Computed values

Within r2SCAN+U, CsMn2O3 (C2221) is found to have a volume per atom of 20.0 Å^3/atom. Within the learned potential PET-MAD, at its own relaxed structure and not DFT's, Sr₂PtGe₂O₇ (C2/c) is found to have an equilibrium volume predicted by a machine-learned interatomic potential of 14.48 Å^3/atom, a MLIP formation energy (MLIP-relaxed structures) of -2.147 eV per atom and a ΔE_MLIP vs. competing phases (all phases MLIP-relaxed) of 46 meV per atom. Within r2SCAN+rVV10, Zn₃CrS₄ (I222) (remark: the magnetic order is undecided) is found to have a largest site-resolved magnetic moment of 3.27 μ_B, a net magnetization of 0.30 T and a min(E_non-FM) − E_FM of 0.2 meV per magnetic atom. PbNb(BF₄)F₆ (P1) was studied in r2SCAN+rVV10, where its volume per atom equals 14.3 Å^3/atom. Within r2SCAN+U, NiTiF₆ (R-3) is found to have a density ρ of 3.63 g/cm³ and a decomposition energy (negative if stable) of -46 meV per atom. Within r2SCAN+U, CsKCoO₃ (Cmcm) is found to have a density ρ of 4.44 g/cm³ and a decomposition energy (negative if stable) of 82 meV per atom. Within r²SCAN, NiFe₂CrO₆ (R3) is found to have a volume per atom of 9.7 Å^3/atom. Within r²SCAN, K4RuO4 (I4/m) is found to have a density ρ of 3.28 g/cm³, a decomposition energy (negative if stable) of -23 meV per atom and an E_coh per atom of 3.76 eV per atom. Within GGA-PBE, LiRuF6 (R-3) is found to have a volume per atom of 14.3 Å^3/atom. Within r²SCAN, TlAgCu₂F₆ (P4/nbm) is found to have a largest site-resolved magnetic moment of 0.73 μ_B, a net magnetization of 0.00 T and a min(E_non-FM) − E_FM of -55 meV per magnetic atom. Fe4O3Br6 (R3m) was studied in GGA-PBE, where its density ρ equals 2.42 g/cm³, its decomposition energy (negative if stable) equals 62 meV per atom and its E_coh per atom equals 3.60 eV per atom. KMn₄AsS₃ (Amm2) was studied in r2SCANh, where its computed minimum direct band gap equals 2.30 eV and its density ρ equals 3.01 g/cm³. Within r²SCAN, RbLiFeTe2 (I-4m2) is found to have a density ρ of 4.49 g/cm³, a decomposition energy (negative if stable) of 33 meV per atom and an E_coh per atom of 3.11 eV per atom. When BaHCl (P4/nmm) is measured, the density is 4.08 g/cm³ (PbClF type, 298 K). matlockite-type barium hydride chloride was studied in HSE, where its computed minimum direct band gap equals 4.53 eV, its density ρ equals 4.11 g/cm³ and its decomposition energy (negative if stable) equals -32 meV per atom. CsCd₄Bi₃ (P4/mmm) (non-spin-polarized) was studied in r²SCAN, where its enthalpy of formation equals -0.20 eV per atom. Within PBE linear response, MnFeBeB (Pmc21) (transition: Curie) is found to have a Curie-Weiss temperature from linear response of 1608 K and an energy width of the spin-wave dispersion from a linear-response (LR) calculation of 710 meV.